Relaxed structures from a DFT study of the gas-phase reaction Ru(chd)(CO)2 + SiH3NHSiH3 → RuH(N(SiH3)2)(chd)(CO)2; second reactant: a molecular model of an imide bridge, surface modeled: silicon nitride, chd: 1,3-cyclohexadiene

They can include metastable forms and fragments. Learned potentials proposed many of the starting structures.

A free molecule (8 C, 15 H, 1 N, 2 O, 1 Ru and 2 Si atoms, singlet), relaxed in ωB97X-D3(BJ):
29
pbc="F F F"
Ru 0.678 -0.842 0.255
C -1.207 0.446 -0.561
H -1.186 0.037 -1.573
C -2.439 0.297 0.246
H -3.236 -0.342 -0.145
C -2.583 0.932 1.417
H -3.503 0.803 1.996
C -1.487 1.775 2.017
H -1.924 2.634 2.551
H -0.988 1.179 2.8
C -0.461 2.275 0.988
H 0.492 2.516 1.484
H -0.817 3.224 0.545
C -0.238 1.343 -0.181
H 0.494 1.652 -0.93
C -0.547 -2.257 -0.075
O -1.251 -3.137 -0.245
C 0.341 -0.932 2.099
O 0.205 -1.048 3.23
H 1.724 -2.008 0.503
Si 1.249 -1.915 -2.855
H 1.907 -1.62 -4.161
H -0.205 -2.128 -3.114
H 1.79 -3.22 -2.367
N 1.446 -0.636 -1.761
Si 2.709 0.022 -0.918
H 2.056 0.205 0.591
H 3.006 1.459 -1.144
H 3.975 -0.715 -0.693
